DFT results

Pd3Tl2Se2 (R-3m, No. 166), Te incorporated on the Se sublattice, 1 in 8 by PET-MAD-S 1.6 (machine-learned potential) → substitution energy E_sub 0.30 eV
Mg12PtIn3 (P4/mmm), Cd substituting for In (site 2 of 2), 1 in 6 by DFT-r2SCAN → substitution energy E_sub 0.20 eV
Si (P2_1/m, No. 11), substitutional Ga (site 6 of 9), 1 in 36 by DFT-HSE06 (remark: doubtful: it includes the strain energy of another functional's geometry) → substitution energy E_sub 1.04 eV
Ta2W2S7Te (P3m1, No. 156), Bi incorporated on the S sublattice (site 5 of 7), 1 in 21 by r²SCAN+D3(BJ)-ATM+SOC → substitution energy E_sub 2.33 eV
Ca3Al2P4 (C2/c, No. 15), Ge incorporated on the P sublattice (6-fold site), 1 in 16 by r²SCAN+rVV10 → substitution energy E_sub 2.56 eV
YZr3C2S2 (P3m1, No. 156), Si incorporated on the C sublattice (next to 6 Zr), 1 in 8 by SevenNet-0 (machine-learned potential) → substitution energy E_sub 1.22 eV
MoOCl4 (I4, No. 79), F incorporated on the O sublattice, 1 in 4 by DFT (LDA) (remark: doubtful: it includes the strain energy of another functional's geometry) → substitution energy E_sub -0.64 eV
RbLaTl2Br6 (R3), Cs substituting for Rb, 1 in 4 by SG4 → substitution energy E_sub -0.10 eV
KLiZnO2 (C2/m, No. 12), Al incorporated on the Zn sublattice, 1 in 6 by r²SCAN+rVV10 → substitution energy E_sub -1.90 eV
Ir7Co (Fm-3m), Rh substituting for Co, 1 in 4 by MACE-MPA-0 (machine-learned potential) → substitution energy E_sub -0.18 eV
MgRh4ZnGa2 (P4/mmm, No. 123), Co incorporated on the Zn sublattice, 1 in 4 by r²SCAN+rVV10 (remark: doubtful: it includes the strain energy of another functional's geometry) → substitution energy E_sub 1.12 eV
In7NP6 (Cm), S substituting for P (site 3 of 3), 1 in 12 by DFT-PBEsol → substitution energy E_sub -0.54 eV
MgCu5 (P6/mmm), Zn substituting for Mg, 1 in 6 by SevenNet-0 (machine-learned potential) → substitution energy E_sub 0.81 eV
YSc4AlN6 (Pm), Sn substituting for Sc (site 4 of 4), 1 in 16 by DFT-r2SCAN → substitution energy E_sub 5.26 eV
A15 Ti3Pt, Ca incorporated on the Ti sublattice, 1 in 24 by DFT-HSE06 → substitution energy E_sub 2.92 eV
Au4Sn3 (I-43d, No. 220), Bi incorporated on the Sn sublattice, 1 in 12 by DFT-HSE06 → substitution energy E_sub 0.04 eV